Task: estimate the MACE-MPA-0 (machine-learned potential) result for MnPtNi6 (space group P4/mmm) (+1% uniaxial strain along [110]).
Answer: energy relative to the unstrained cell 0.900 meV/atom and uniaxial stress, positive in tension 2.395 GPa

Q: What does SevenNet-l3i5 (machine-learned potential) give for Al$_{2}$Ga$_{2}$AsP$_{3}$ (space group #42) (+2% uniaxial strain along [010])?
A: The energy relative to the unstrained cell is 2.618 meV/atom and the uniaxial stress, positive in tension is 1.961 GPa.

Task: estimate the WC result for orthorhombic CaTiO3 (space group Pnma) (+1% uniaxial strain along [001]).
Answer: energy relative to the unstrained cell 0.840 meV/atom and uniaxial stress, positive in tension 2.432 GPa

Task: estimate the DFT-PBE result for In3GaO6 (space group R3) (-3% biaxial strain in the (0001) plane) (remark: doubtful).
Answer: energy relative to the unstrained cell 24.01 meV/atom

Q: What does GFN1-xTB (tight binding) give for Al$_{3}$InP$_{2}$As$_{2}$ (space group #25) (-0.8% uniaxial strain along [100])?
A: The energy relative to the unstrained cell is 0.319 meV/atom and the uniaxial stress, positive in tension is -0.586 GPa.

Task: estimate the DFT-PBEsol result for Cd$_{3}$Se$_{3}$O$_{10}$ (space group #4) (-4.5% biaxial strain in the (010) plane) (remark: doubtful).
Answer: energy relative to the unstrained cell 18.47 meV/atom

Q: What does PET-MAD-S 1.6 (machine-learned potential) give for TiW$_{4}$Ru$_{5}$ intermetallic (space group #123) (+2.4% biaxial strain in the (001) plane, other dimensions held)?
A: The energy relative to the unstrained cell is 31.85 meV/atom and the mean in-plane stress, positive in tension is 14.41 GPa.

Task: estimate the MACE-MPA-0 (machine-learned potential) result for Zr$_{3}$Si$_{3}$N$_{8}$ (space group #146) (-4.5% biaxial strain in the (0001) plane).
Answer: energy relative to the unstrained cell 42.82 meV/atom and mean in-plane stress, positive in tension -13.63 GPa

Q: What does DFT-PBE give for Cd$_{5}$SeTe$_{4}$ (space group #160) (+0.8% biaxial strain in the (0001) plane)?
A: The energy relative to the unstrained cell is 0.938 meV/atom and the mean in-plane stress, positive in tension is 0.525 GPa.

Q: What does EAM (force field) give for FePtNi$_{2}$ intermetallic (space group #47) (+2.4% biaxial strain in the (001) plane, other dimensions held)?
A: The energy relative to the unstrained cell is 16.65 meV/atom and the mean in-plane stress, positive in tension is 9.019 GPa.

Task: estimate the PET-MAD-S 1.6+D3(BJ) (machine-learned potential) result for SiGeN$_{2}$O (space group #9) (-2% uniaxial strain along [100]).
Answer: energy relative to the unstrained cell 3.253 meV/atom and uniaxial stress, positive in tension -4.091 GPa

Q: What does GFN1-xTB (tight binding) give for GaB$_{4}$N$_{3}$P$_{2}$ (space group #160) (+1% biaxial strain in the (0001) plane)?
A: The energy relative to the unstrained cell is 2.402 meV/atom and the mean in-plane stress, positive in tension is 3.905 GPa.

Task: estimate the PET-MAD-S 1.6 (machine-learned potential) result for the zirconium titanium nitride ZrTi$_{3}$N$_{4}$ (space group #65) (-0.8% biaxial strain in the (001) plane).
Answer: energy relative to the unstrained cell 2.027 meV/atom and mean in-plane stress, positive in tension -3.941 GPa

Task: estimate the MACE-MPA-0 (machine-learned potential) result for SnHfSi$_{2}$O$_{8}$ (space group #119) (+2% biaxial strain in the (110) plane).
Answer: energy relative to the unstrained cell 8.338 meV/atom and mean in-plane stress, positive in tension 6.013 GPa

Q: What does PET-MAD-S 1.6 (machine-learned potential) give for tetragonal InLiO$_{2}$ (-3.6% biaxial strain in the (001) plane)?
A: The energy relative to the unstrained cell is 22.28 meV/atom and the mean in-plane stress, positive in tension is -9.032 GPa.

Task: estimate the DFT-PBEsol result for Ga$_{6}$P$_{5}$As (space group #156) (+4.5% shear strain between [0001] and [1-100]).
Answer: energy relative to the unstrained cell 5.295 meV/atom and shear stress 1.835 GPa

Q: What does PET-MAD-S 1.6 (machine-learned potential) give for TiMoRu6 (space group P-6m2) (-0.8% biaxial strain in the (11-20) plane)?
A: The energy relative to the unstrained cell is 1.590 meV/atom and the mean in-plane stress, positive in tension is -2.403 GPa.

Task: estimate the SevenNet-l3i5+D3(BJ) (machine-learned potential) result for Ga$_{4}$Se$_{3}$S (space group #156) (+5.4% shear strain between [11-20] and [0001]).
Answer: energy relative to the unstrained cell 1.174 meV/atom and shear stress 0.276 GPa

Task: estimate the MACE-MPA-0 (machine-learned potential) result for Ba$_{2}$CsPI$_{2}$ (space group #187) (+1.12% shear strain between [0001] and [11-20]).
Answer: energy relative to the unstrained cell 0.115 meV/atom and shear stress 0.085 GPa

Task: estimate the PET-OMat-S (machine-learned potential) result for LaBiIn2O6 (space group P-3m1) (-2.4% biaxial strain in the (0001) plane, other dimensions held).
Answer: energy relative to the unstrained cell 17.95 meV/atom and mean in-plane stress, positive in tension -8.009 GPa

Q: What does PET-OMat-S (machine-learned potential) give for Ru$_{4}$GeSi$_{3}$ (space group #146) (+1.5% biaxial strain in the (0001) plane)?
A: The energy relative to the unstrained cell is 7.103 meV/atom and the mean in-plane stress, positive in tension is 5.431 GPa.

Q: What does MACE-MPA-0 (machine-learned potential) give for Rb2Pd3Te4 (space group Fddd) (+2% uniaxial strain along [100])?
A: The energy relative to the unstrained cell is 0.632 meV/atom and the uniaxial stress, positive in tension is 0.329 GPa.

Task: estimate the PET-OMat-S (machine-learned potential) result for the titanium nickel silicide Ti$_{7}$NiSi$_{8}$ (space group #6) (-2.25% biaxial strain in the (001) plane).
Answer: energy relative to the unstrained cell 13.31 meV/atom and mean in-plane stress, positive in tension -6.608 GPa

Q: What does DFT-PBE give for BiIn3O6 (space group R3) (+1.2% biaxial strain in the (11-20) plane)?
A: The energy relative to the unstrained cell is 2.037 meV/atom and the mean in-plane stress, positive in tension is 2.108 GPa.

Task: estimate the PET-MAD-S 1.6 (machine-learned potential) result for the tantalum tungsten titanium carbide Ta$_{4}$WTiC$_{6}$ (space group #12) (-1.2% biaxial strain in the (100) plane).
Answer: energy relative to the unstrained cell 4.067 meV/atom and mean in-plane stress, positive in tension -5.102 GPa

Task: estimate the DFT-r2SCAN result for the magnesium iron boride Mg$_{3}$FeB$_{8}$ (space group #65) (+1.5% biaxial strain in the (001) plane, other dimensions held) (remark: doubtful).
Answer: energy relative to the unstrained cell 5.081 meV/atom and mean in-plane stress, positive in tension 5.927 GPa

Q: What does DFT-PBEsol give for the cadmium aluminum oxide CdAl$_{4}$O$_{7}$ (space group #15) (+2.4% uniaxial strain along [100], other dimensions held)?
A: The energy relative to the unstrained cell is 3.733 meV/atom and the uniaxial stress, positive in tension is 4.392 GPa.

Task: estimate the MACE-MPA-0+D3(BJ) (machine-learned potential) result for the lanthanum scandium nitride La$_{3}$Sc$_{2}$N$_{5}$ (space group #12) (+1.5% biaxial strain in the (001) plane, other dimensions held).
Answer: energy relative to the unstrained cell 6.627 meV/atom and mean in-plane stress, positive in tension 4.444 GPa

Q: What does SevenNet-0 (machine-learned potential) give for the indium aluminum antimonide In$_{3}$AlSb$_{4}$ (space group #25) (-0.75% biaxial strain in the (100) plane)?
A: The energy relative to the unstrained cell is 0.705 meV/atom and the mean in-plane stress, positive in tension is -0.427 GPa.

Task: estimate the PET-MAD-S 1.6 (machine-learned potential) result for Mg2SiGeO6 (space group Cm) (+3.38% shear strain between [010] and [100]).
Answer: energy relative to the unstrained cell 0.483 meV/atom and shear stress 0.500 GPa

Q: What does MACE-MPA-0 (machine-learned potential) give for SnGe$_{3}$Si$_{8}$ (space group #156) (+2.4% biaxial strain in the (0001) plane)?
A: The energy relative to the unstrained cell is 12.52 meV/atom and the mean in-plane stress, positive in tension is 3.596 GPa.

Q: What does DFT-PBEsol give for SnSi$_{2}$O$_{6}$ (space group #21) (+1.6% biaxial strain in the (001) plane)?
A: The energy relative to the unstrained cell is 2.214 meV/atom and the mean in-plane stress, positive in tension is 1.442 GPa.